Relaxed structures from a DFT study of interstitial O near the interface of orthorhombic Hf0.5Zr0.5O2(100) on amorphous SiO2

They can include metastable forms and reference structures, such as a clean host or a free molecule. Learned potentials proposed many of the starting structures, and made any amorphous part.

A periodic cell (Hf25O175Si37Zr25, charge -2), relaxed in r2SCAN:
262
Lattice="11.3069 0 0 0.0483 11.343 0 0 0 25.8547" pbc="T T T"
O 9.695 7.975 0.005
O 11.18 10.279 0.041
O 6.723 1.081 0.154
O 2.876 5.995 0.212
O 9.284 1.875 0.283
O 0.344 6.762 0.337
O 4.966 7.65 0.28
O 7.278 8.835 0.298
O 4.855 4.086 0.441
O 2.44 10.887 0.357
Zr 2.438 1.838 0.944
Hf 1.098 4.953 0.948
Zr 9.12 4.103 0.964
Hf 3.558 9.256 1.016
Zr 11.303 8.607 1.18
Zr 4.66 5.823 1.31
Zr 6.834 10.708 1.254
Hf 10.463 0.614 1.441
Hf 5.931 2.768 1.382
Hf 8.251 7.384 1.412
O 4.267 1.571 1.78
O 10.926 3.657 1.846
O 8.796 10.727 1.751
O 6.619 6.162 1.862
O 1.867 8.431 1.882
O 5.356 10.084 2.421
O 0.947 1.086 2.479
O 7.712 3.313 2.463
O 2.047 3.415 2.458
O 8.921 5.599 2.603
O 9.94 7.917 2.564
O 3.259 5.588 2.713
O 4.168 7.931 2.672
O 11.046 10.232 2.691
O 6.501 1.027 2.753
O 5.313 4.004 3.039
O 0.729 6.104 2.959
O 7.513 8.62 3.008
O 9.796 1.604 3.129
O 3.023 10.726 3.052
Zr 4.609 0.499 3.624
Zr 0.287 2.846 3.631
Zr 2.441 7.328 3.632
Zr 7.081 5.11 3.67
Zr 9.281 9.688 3.729
Hf 7.962 1.809 4.039
Hf 3.449 4.073 4.048
Hf 10.332 6.294 4.028
Hf 5.666 8.59 3.97
Hf 1.266 10.883 3.99
O 3.509 1.978 4.474
O 10.352 4.231 4.533
O 5.832 6.524 4.476
O 1.253 8.789 4.506
O 8.097 11.088 4.532
O 5.08 10.337 5.05
O 0.523 1.281 5.056
O 7.314 3.554 5.089
O 9.593 8.086 5.069
O 2.767 5.815 5.156
O 8.492 5.824 5.236
O 1.7 3.55 5.261
O 3.96 8.082 5.273
O 10.727 10.382 5.284
O 6.201 1.294 5.353
O 4.7 4.246 5.743
O 0.2 6.513 5.741
O 6.973 8.803 5.695
O 2.481 11.073 5.738
O 9.182 2.007 5.779
Zr 2.329 1.794 6.312
Zr 9.131 4.08 6.321
Zr 4.595 6.348 6.304
Zr 0.096 8.63 6.289
Zr 6.871 10.887 6.309
Hf 10.39 0.63 6.633
Hf 8.146 7.422 6.606
Hf 3.671 9.677 6.631
Hf 5.883 2.876 6.688
Hf 1.389 5.133 6.688
O 6.457 6.216 7.116
O 1.952 8.543 7.136
O 4.157 1.73 7.204
O 10.973 3.967 7.187
O 8.704 10.826 7.178
O 0.85 1.128 7.633
O 7.65 3.43 7.745
O 3.174 5.653 7.725
O 9.917 7.951 7.658
O 5.426 10.233 7.683
O 11.062 10.218 7.842
O 8.81 5.686 7.864
O 4.306 7.978 7.872
O 6.548 1.161 7.997
O 2.011 3.394 7.977
O 7.538 8.552 8.335
O 9.789 1.752 8.441
O 5.259 3.941 8.447
O 0.777 6.262 8.368
O 3.083 10.812 8.394
Zr 6.968 5.223 8.945
Zr 2.533 7.434 8.911
Zr 9.237 9.739 8.909
Zr 4.767 0.647 8.999
Zr 0.197 2.888 8.99
Hf 10.237 6.428 9.211
Hf 1.238 10.838 9.176
Hf 5.728 8.708 9.311
Hf 7.954 1.933 9.377
Hf 3.447 4.044 9.39
O 5.715 6.61 9.689
O 1.227 8.775 9.654
O 10.341 4.361 9.853
O 3.537 1.969 10.014
O 8.281 11.276 9.952
O 0.632 1.222 10.159
O 2.742 5.828 10.29
O 9.643 8.161 10.251
O 5.167 10.464 10.284
O 7.329 3.71 10.437
O 8.439 5.987 10.42
O 10.728 10.391 10.374
O 3.925 8.208 10.541
O 6.205 1.465 10.65
O 1.631 3.546 10.694
O 7.062 8.961 10.939
O 4.694 4.311 11.068
O 11.332 6.544 11.057
O 2.267 10.85 11.138
O 9.194 2.211 11.16
Zr 9.067 4.289 11.535
Zr 4.472 6.413 11.483
Zr 0.178 8.68 11.481
Zr 2.19 1.569 11.579
Hf 10.063 0.43 11.699
Zr 6.786 10.97 11.7
Hf 1.243 5.265 11.926
Hf 8.283 7.579 11.869
Hf 5.925 3.053 12.157
O 6.414 6.413 12.157
O 1.894 8.227 12.268
Hf 3.404 9.531 12.311
O 10.875 3.987 12.598
O 8.517 11.125 12.587
O 0.296 1.497 12.672
O 3.037 5.807 12.876
O 9.933 8.218 12.906
O 11.045 10.341 12.938
O 3.522 0.971 12.969
O 8.801 5.83 13.004
O 5.23 10.382 13.09
O 6.122 1.273 13.165
O 7.477 3.832 13.243
O 4.649 7.767 13.192
O 1.881 3.27 13.386
Si 0.26 2.861 13.536
O 7.324 8.324 13.533
O 4.531 3.43 13.577
Si 6.143 7.269 13.585
Si 4.839 0.483 13.812
O 0.838 5.873 13.832
Si 10.407 9.313 14.054
Si 7.849 5.173 14.181
O 2.776 9.878 14.157
Si 2.322 6.137 14.38
Si 3.195 3.503 14.458
O 6.516 6.045 14.616
O 0.412 8.735 14.773
O 10.912 2.607 14.943
O 9.309 9.716 15.141
O 2.935 4.896 15.229
O 2.614 7.47 15.211
Si 1.954 8.964 15.201
O 4.79 0.601 15.422
O 2.951 2.329 15.526
O 8.748 4.979 15.482
O 0.397 0.348 16.082
O 9.643 7.397 16.177
Si 4.205 1.784 16.409
Si 11.052 1.794 16.371
O 5.221 3.055 16.489
Si 9.288 8.945 16.625
Si 9.455 5.88 16.672
O 1.889 9.617 16.684
O 9.602 1.578 17.02
O 10.892 5.19 16.984
Si 0.622 10.502 17.21
O 0.639 2.785 17.288
O 7.638 3.181 17.407
O 7.934 8.98 17.423
O 10.601 9.591 17.366
Si 6.131 3.599 17.739
O 3.731 1.384 17.899
O 6.085 5.196 17.991
O 8.615 5.835 18.021
Si 11.241 4.029 18.069
Si 8.808 2.397 18.212
O 0.924 11.265 18.598
O 7.142 10.935 18.669
O 9.906 3.477 18.762
Si 7.24 6.009 18.863
O 5.546 2.834 19.035
Si 7.108 9.235 18.975
O 6.965 7.517 19.127
O 0.94 4.569 19.186
O 8.202 1.614 19.409
Si 4.287 1.889 19.363
O 5.412 9.266 19.396
O 1.408 7.092 19.778
O 9.905 11.276 19.832
Si 8.218 11.276 19.898
Si 0.119 10.989 20.001
O 4.704 0.627 20.241
O 8.11 9.565 20.242
O 3.262 2.74 20.334
O 7.415 5.164 20.257
O 0.446 9.449 20.315
Si 1.302 5.59 20.35
O 3.056 8.975 20.638
Si 1.562 8.402 20.73
Si 4.695 8.958 20.772
O 2.725 5.209 20.984
O 0.73 0.557 21.184
O 5.11 4.321 21.232
O 7.734 0.451 21.444
Si 3.587 3.93 21.413
O 5.097 7.534 21.474
Si 6.655 4.598 21.551
O 0.256 5.575 21.608
Si 4.639 0.288 21.821
O 5.027 10.068 21.944
O 7.339 3.21 22.02
O 1.125 7.968 22.246
O 3.135 0.551 22.327
Si 7.198 1.62 22.348
Si 1.56 0.718 22.531
O 5.62 1.285 22.652
O 6.568 5.729 22.743
Si 0.496 6.602 22.841
Si 5.515 6.955 22.903
O 3.336 3.651 23.009
O 1.287 2.173 23.216
O 10.434 6.709 23.696
O 1.183 10.952 23.669
O 8.059 1.502 23.756
O 4.184 6.553 23.758
O 6.248 8.109 23.814
O 1.643 6.131 23.886
Si 2.478 2.846 24.112
Si 2.866 6.87 24.665
O 3.274 1.72 24.958
O 2.698 8.413 25.151
Si 1.129 11.111 25.25
Si 7.909 1.93 25.257
Si 10.205 6.422 25.278
Si 5.913 8.644 25.267
O 1.886 3.582 25.506
O 10.694 4.77 25.549
O 5.23 10.078 25.627
O 7.425 3.423 25.692
O 0.592 1.227 25.819
O 8.658 5.884 25.837

A periodic cell (Hf25O175Si37Zr25, charge -2), relaxed in r2SCAN:
262
Lattice="11.3069 0 0 0.0483 11.343 0 0 0 25.8547" pbc="T T T"
O 9.682 8.028 0.032
O 11.19 10.288 0.069
O 6.699 1.104 0.191
O 9.271 1.88 0.249
O 2.802 6.016 0.324
O 7.27 8.863 0.312
O 0.299 6.765 0.379
O 4.956 7.714 0.384
O 2.456 10.933 0.422
O 4.832 4.103 0.467
Zr 9.094 4.143 0.923
Hf 1.052 4.925 0.884
Zr 2.445 1.852 0.962
Hf 3.57 9.305 1.104
Zr 11.303 8.619 1.212
Zr 4.652 5.843 1.322
Zr 6.827 10.723 1.271
Hf 10.456 0.634 1.426
Hf 5.912 2.784 1.402
Hf 8.246 7.412 1.42
O 4.256 1.594 1.83
O 10.895 3.664 1.806
O 8.794 10.753 1.754
O 6.617 6.168 1.863
O 1.857 8.462 1.924
O 7.715 3.329 2.448
O 2.033 3.454 2.432
O 5.348 10.105 2.444
O 0.937 1.108 2.473
O 8.921 5.617 2.585
O 9.932 7.935 2.585
O 4.144 7.969 2.728
O 11.035 10.257 2.702
O 6.496 1.042 2.77
O 3.325 5.618 2.785
O 0.734 6.106 2.975
O 7.503 8.646 3.014
O 9.791 1.62 3.122
O 5.323 3.993 3.067
O 3.022 10.74 3.071
Zr 0.274 2.868 3.613
Zr 4.613 0.521 3.652
Zr 7.079 5.122 3.666
Zr 2.421 7.332 3.653
Zr 9.273 9.71 3.737
Hf 7.962 1.828 4.033
Hf 10.328 6.305 4.022
Hf 5.66 8.6 3.992
Hf 1.257 10.902 3.995
Hf 3.445 4.084 4.067
O 3.489 1.988 4.485
O 10.332 4.237 4.518
O 5.838 6.539 4.487
O 1.241 8.81 4.524
O 8.088 11.108 4.541
O 0.51 1.303 5.048
O 7.307 3.566 5.088
O 9.582 8.105 5.077
O 5.066 10.347 5.07
O 1.683 3.566 5.248
O 2.751 5.826 5.186
O 8.487 5.838 5.228
O 3.955 8.088 5.298
O 10.713 10.401 5.288
O 6.183 1.306 5.355
O 0.184 6.525 5.743
O 6.968 8.824 5.707
O 2.462 11.086 5.748
O 9.169 2.02 5.778
O 4.689 4.257 5.752
Zr 2.312 1.811 6.311
Zr 9.117 4.094 6.315
Zr 4.585 6.361 6.314
Zr 0.081 8.646 6.29
Zr 6.86 10.902 6.315
Hf 10.374 0.647 6.631
Hf 8.139 7.433 6.604
Hf 3.656 9.69 6.637
Hf 5.872 2.885 6.691
Hf 1.377 5.145 6.686
O 6.451 6.23 7.116
O 1.938 8.554 7.141
O 4.146 1.737 7.205
O 10.96 3.971 7.173
O 8.689 10.844 7.186
O 0.832 1.141 7.629
O 7.639 3.441 7.743
O 3.165 5.662 7.736
O 9.903 7.964 7.663
O 5.416 10.245 7.696
O 11.042 10.231 7.842
O 8.8 5.698 7.852
O 4.292 7.99 7.876
O 6.534 1.173 8.006
O 2.002 3.404 7.957
O 7.527 8.564 8.339
O 9.77 1.763 8.443
O 5.25 3.954 8.445
O 0.763 6.266 8.368
O 3.068 10.822 8.395
Zr 6.96 5.231 8.936
Zr 2.515 7.448 8.905
Zr 9.222 9.754 8.912
Zr 4.751 0.653 8.999
Zr 0.18 2.907 8.978
Hf 10.22 6.441 9.204
Hf 1.218 10.852 9.166
Hf 5.716 8.719 9.306
Hf 7.941 1.946 9.383
Hf 3.434 4.059 9.374
O 1.203 8.789 9.646
O 5.703 6.618 9.678
O 10.304 4.372 9.827
O 3.52 1.984 9.99
O 8.271 11.29 9.968
O 0.608 1.238 10.145
O 2.733 5.84 10.286
O 9.623 8.177 10.254
O 5.129 10.467 10.3
O 7.309 3.719 10.434
O 8.42 6.004 10.408
O 10.714 10.404 10.381
O 3.906 8.207 10.519
O 1.609 3.568 10.649
O 6.187 1.468 10.668
O 7.044 8.979 10.938
O 11.312 6.562 11.042
O 4.673 4.307 11.073
O 2.249 10.867 11.113
O 9.174 2.223 11.169
Zr 2.175 1.592 11.543
Zr 9.043 4.308 11.525
Zr 4.47 6.414 11.468
Zr 0.161 8.69 11.476
Hf 10.04 0.443 11.702
Zr 6.768 10.98 11.712
Hf 1.252 5.299 11.895
Hf 8.267 7.592 11.86
O 6.408 6.436 12.139
Hf 5.904 3.053 12.175
O 1.883 8.224 12.233
Hf 3.406 9.537 12.234
O 10.88 4.028 12.524
O 8.498 11.138 12.604
O 0.284 1.518 12.656
O 3.514 1.017 12.922
O 3.046 5.818 12.867
O 9.911 8.229 12.911
O 8.777 5.841 12.992
O 11.022 10.357 12.956
O 5.193 10.395 13.075
O 6.099 1.275 13.199
O 7.461 3.845 13.245
O 4.636 7.79 13.156
O 1.891 3.318 13.301
Si 0.274 2.915 13.458
O 7.307 8.344 13.53
O 4.53 3.442 13.606
Si 6.124 7.291 13.568
Si 4.788 0.489 13.8
O 0.836 5.898 13.802
Si 10.387 9.315 14.057
O 2.733 9.901 14.062
Si 7.821 5.195 14.178
Si 3.166 3.52 14.437
Si 2.319 6.151 14.358
O 6.476 6.061 14.591
O 0.388 8.724 14.779
O 10.954 2.744 14.881
Si 1.951 8.982 15.123
O 2.898 4.904 15.217
O 2.619 7.497 15.167
O 9.306 9.695 15.176
O 4.649 0.567 15.406
O 2.814 2.324 15.458
O 8.726 5.058 15.48
O 0.417 0.489 16.078
Si 10.977 1.906 16.276
Si 4.016 1.736 16.388
O 5.048 2.964 16.538
O 9.526 7.447 16.476
O 1.938 9.701 16.573
O 9.443 1.628 16.672
Si 9.347 9.046 16.706
Si 8.986 5.954 16.86
Si 0.726 10.61 17.143
O 0.343 2.916 17.332
O 7.423 3.077 17.429
O 10.678 9.736 17.361
O 10.237 5.193 17.568
O 8.032 9.37 17.57
O 7.638 6.013 17.655
O 3.48 1.331 17.851
Si 5.904 3.451 17.857
Si 8.591 2.141 17.963
Si 10.809 3.899 18.33
O 5.632 4.931 18.269
O 1.172 11.311 18.522
O 8.059 0.866 18.768
O 9.589 3.007 18.91
O 5.496 2.409 19.048
Si 6.615 6.185 19.022
Si 7.357 9.03 19.066
O 5.783 9.35 19.175
Si 4.098 1.665 19.346
O 5.222 7.013 19.35
O 0.512 4.293 19.491
O 7.642 7.527 19.499
O 1.276 6.839 19.682
O 10.298 0.088 19.925
Si 8.706 0.108 20.047
Si 0.538 10.908 19.955
O 4.333 0.277 20.076
O 0.643 9.318 20.052
O 8.169 9.98 20.126
O 3.214 8.636 20.154
O 7.227 5.208 20.265
Si 4.882 8.374 20.311
O 3.208 2.564 20.393
Si 1.126 5.42 20.428
Si 1.716 8.191 20.482
O 2.576 5.011 20.956
O 1.242 0.273 21.178
O 5.04 4.219 21.191
O 8.413 0.978 21.358
Si 3.535 3.818 21.397
O 5.209 9.658 21.527
Si 6.543 4.617 21.571
Si 4.813 11.181 21.574
O 4.835 7.334 21.671
O 0.19 5.575 21.751
O 5.901 0.887 22.142
O 7.258 3.246 22.073
O 1.293 7.928 22.065
Si 7.306 1.657 22.276
O 3.485 0.152 22.546
Si 1.919 0.458 22.609
O 6.482 5.646 22.847
Si 0.552 6.707 22.843
O 3.378 3.639 23.025
Si 5.435 6.876 23.034
O 1.553 1.94 23.178
O 10.503 6.918 23.718
O 1.309 10.803 23.733
O 7.942 1.451 23.775
O 1.653 6.229 23.93
O 6.21 8.074 23.873
O 4.224 6.446 24.044
Si 2.575 2.792 24.124
Si 2.855 6.899 24.779
O 3.412 1.761 25.043
O 2.698 8.447 25.235
Si 7.872 1.937 25.265
Si 10.196 6.491 25.26
Si 5.889 8.663 25.305
Si 1.16 11.091 25.288
O 1.864 3.557 25.446
O 10.66 4.805 25.472
O 7.407 3.441 25.676
O 5.227 10.11 25.653
O 0.61 1.227 25.79
O 8.648 5.938 25.811

A periodic cell (Hf25O175Si37Zr25, charge -1, net moment 1 μB), relaxed in r2SCAN:
262
Lattice="11.3069 0 0 0.0483 11.343 0 0 0 25.8547" pbc="T T T"
O 9.681 8.019 0.036
O 11.186 10.28 0.063
O 6.698 1.095 0.188
O 9.276 1.877 0.259
O 2.84 6.008 0.261
O 4.941 7.674 0.317
O 7.263 8.851 0.31
O 4.851 4.119 0.446
O 0.315 6.775 0.364
O 2.451 10.928 0.421
Zr 9.098 4.137 0.936
Hf 1.065 4.947 0.915
Zr 2.428 1.848 0.976
Hf 3.563 9.303 1.098
Zr 11.301 8.616 1.217
Zr 4.648 5.841 1.34
Zr 6.827 10.716 1.28
Hf 10.453 0.628 1.434
Hf 5.905 2.788 1.393
Hf 8.243 7.408 1.428
O 4.25 1.602 1.822
O 10.901 3.671 1.813
O 8.791 10.751 1.754
O 6.609 6.187 1.872
O 1.861 8.457 1.921
O 7.7 3.33 2.446
O 2.026 3.44 2.443
O 5.334 10.097 2.433
O 0.933 1.103 2.474
O 8.913 5.615 2.589
O 9.926 7.935 2.588
O 4.155 7.944 2.704
O 11.033 10.254 2.702
O 6.488 1.037 2.769
O 3.263 5.607 2.751
O 5.303 4.023 3.044
O 0.718 6.113 2.964
O 7.497 8.66 3.009
O 9.785 1.624 3.12
O 3.016 10.735 3.064
Zr 0.265 2.866 3.622
Zr 4.605 0.52 3.65
Zr 7.074 5.124 3.67
Zr 2.422 7.335 3.653
Zr 9.271 9.71 3.743
Hf 7.954 1.826 4.036
Hf 10.321 6.307 4.028
Hf 5.656 8.599 3.989
Hf 1.254 10.899 3.999
Hf 3.434 4.087 4.062
O 3.49 1.992 4.482
O 10.329 4.241 4.52
O 5.829 6.539 4.486
O 1.236 8.809 4.519
O 8.087 11.11 4.542
O 0.508 1.301 5.049
O 7.299 3.567 5.084
O 9.576 8.106 5.08
O 5.066 10.347 5.064
O 1.679 3.567 5.249
O 2.751 5.826 5.176
O 8.48 5.84 5.23
O 3.947 8.092 5.288
O 10.713 10.401 5.29
O 6.181 1.306 5.357
O 4.686 4.259 5.746
O 0.184 6.528 5.74
O 6.963 8.823 5.703
O 2.466 11.089 5.743
O 9.167 2.023 5.776
Zr 2.31 1.813 6.311
Zr 9.113 4.095 6.317
Zr 4.582 6.361 6.312
Zr 0.079 8.647 6.293
Zr 6.857 10.903 6.315
Hf 10.37 0.649 6.632
Hf 8.134 7.436 6.607
Hf 3.655 9.692 6.636
Hf 5.866 2.887 6.691
Hf 1.373 5.146 6.685
O 6.445 6.234 7.118
O 1.936 8.558 7.14
O 4.143 1.741 7.206
O 10.957 3.977 7.174
O 8.685 10.847 7.187
O 0.83 1.143 7.628
O 7.634 3.443 7.742
O 3.16 5.664 7.732
O 9.9 7.967 7.665
O 5.413 10.246 7.696
O 11.04 10.233 7.844
O 8.796 5.701 7.853
O 4.291 7.992 7.876
O 6.53 1.174 8.009
O 1.999 3.406 7.958
O 7.524 8.57 8.341
O 9.767 1.766 8.442
O 5.247 3.96 8.445
O 0.761 6.273 8.366
O 3.066 10.825 8.394
Zr 6.956 5.235 8.935
Zr 2.514 7.45 8.903
Zr 9.22 9.758 8.912
Zr 4.748 0.654 9
Zr 0.177 2.909 8.977
Hf 10.218 6.447 9.202
Hf 1.217 10.856 9.165
Hf 5.713 8.723 9.309
Hf 7.937 1.948 9.381
Hf 3.431 4.061 9.373
O 1.208 8.793 9.65
O 5.702 6.623 9.687
O 10.306 4.378 9.828
O 3.52 1.988 9.993
O 8.274 11.295 9.976
O 0.609 1.24 10.146
O 2.733 5.844 10.286
O 9.62 8.182 10.255
O 5.128 10.47 10.306
O 7.305 3.723 10.435
O 8.418 6.008 10.408
O 10.715 10.407 10.382
O 3.904 8.212 10.53
O 1.605 3.572 10.649
O 6.187 1.472 10.672
O 7.039 8.981 10.945
O 11.316 6.571 11.038
O 4.668 4.31 11.078
O 2.255 10.873 11.117
O 9.174 2.23 11.166
Zr 2.175 1.594 11.541
Zr 9.044 4.312 11.517
Zr 4.472 6.418 11.471
Zr 0.163 8.695 11.472
Hf 10.033 0.448 11.697
Zr 6.766 10.985 11.717
Hf 1.249 5.303 11.888
Hf 8.267 7.597 11.857
Hf 5.905 3.06 12.169
O 6.41 6.429 12.153
Hf 3.407 9.544 12.24
O 1.879 8.242 12.253
O 10.877 4.035 12.526
O 8.497 11.142 12.611
O 0.28 1.523 12.657
O 3.509 1.033 12.938
O 3.04 5.825 12.866
O 9.913 8.234 12.913
O 8.787 5.848 12.991
O 11.021 10.368 12.958
O 5.19 10.408 13.092
O 6.101 1.287 13.201
O 7.463 3.848 13.245
O 4.641 7.789 13.169
O 1.891 3.326 13.296
Si 0.275 2.921 13.452
O 7.311 8.347 13.535
O 4.536 3.45 13.62
Si 6.13 7.292 13.574
Si 4.79 0.509 13.805
O 0.827 5.907 13.8
Si 10.387 9.324 14.049
O 2.739 9.913 14.08
Si 7.831 5.197 14.166
Si 3.161 3.534 14.429
Si 2.31 6.16 14.352
O 6.502 6.071 14.612
O 0.379 8.746 14.801
O 10.978 2.755 14.888
Si 1.951 8.987 15.125
O 2.89 4.915 15.216
O 2.609 7.5 15.173
O 9.299 9.687 15.18
O 4.671 0.617 15.421
O 2.805 2.346 15.467
O 8.75 5.035 15.464
O 0.394 0.448 16.047
Si 10.987 1.878 16.252
Si 4.008 1.772 16.392
O 9.543 7.43 16.477
O 9.442 1.633 16.646
O 5.002 3.034 16.585
O 1.938 9.686 16.593
Si 9.362 9.028 16.69
Si 9.097 5.904 16.822
Si 0.717 10.595 17.136
O 0.379 2.829 17.349
O 7.402 3.067 17.416
O 10.667 9.723 17.38
O 10.378 5.16 17.483
O 8.033 9.326 17.576
O 7.812 5.893 17.733
O 3.494 1.343 17.864
Si 8.596 2.151 17.931
Si 5.905 3.463 17.878
Si 10.863 3.859 18.301
O 5.702 4.958 18.346
O 1.143 11.33 18.508
O 8.071 0.874 18.748
O 9.585 3.038 18.868
Si 6.782 6.125 19.022
O 5.498 2.441 19.079
O 5.299 7.118 19.085
Si 7.409 8.998 19.067
O 5.778 9.212 19.204
Si 4.104 1.678 19.355
O 0.534 4.241 19.494
O 7.688 7.503 19.515
O 1.228 6.806 19.684
O 10.271 0.017 19.934
Si 0.536 10.913 19.946
Si 8.688 0.124 20.041
O 0.695 9.324 20.025
O 4.384 0.28 20.068
O 8.079 10.014 20.134
O 3.214 8.495 20.223
O 3.225 2.556 20.427
O 7.245 5.237 20.356
Si 1.112 5.381 20.437
Si 4.854 8.437 20.413
Si 1.668 8.143 20.498
O 2.586 5.018 20.946
O 1.216 0.298 21.169
O 5.034 4.255 21.207
O 8.403 0.991 21.348
Si 3.533 3.823 21.426
O 5.191 7.263 21.508
Si 6.535 4.606 21.639
O 5.095 9.677 21.564
Si 4.776 11.233 21.603
O 0.178 5.526 21.757
O 7.236 3.224 22.1
O 1.221 7.904 22.063
O 5.913 0.854 22.179
Si 7.314 1.639 22.31
O 3.447 0.23 22.531
Si 1.871 0.509 22.612
O 6.475 5.598 22.942
Si 0.508 6.668 22.855
O 3.371 3.651 23.046
Si 5.497 6.891 23.02
O 1.511 1.991 23.17
O 10.458 6.881 23.713
O 1.294 10.831 23.725
O 7.967 1.427 23.788
O 4.139 6.585 23.839
O 6.229 8.104 23.847
O 1.624 6.223 23.927
Si 2.548 2.807 24.145
Si 2.836 6.928 24.745
O 3.377 1.75 25.032
O 2.666 8.465 25.223
Si 7.88 1.927 25.28
Si 10.191 6.481 25.275
Si 5.889 8.658 25.301
Si 1.153 11.089 25.292
O 1.857 3.564 25.469
O 10.668 4.809 25.496
O 5.218 10.098 25.645
O 7.413 3.432 25.669
O 0.602 1.223 25.791
O 8.642 5.929 25.821
